Simulation summary

Formula; Case; Theory; Remark; Segregation energy from the film's middle (negative if favorable) [eV per Ti]
a free-standing (111) film of 6 cation layers cut from monoclinic (P21/c) Hf0.5Zr0.5O2; Hf and Zr in alternate planes, bare, doped with 1 Ti for Hf per 49 Å² cell, dopants in the second cation layer; PBEsol on r2SCAN+rVV10 geometries; the same calculation in r2SCAN+rVV10 missed its lab check; -0.142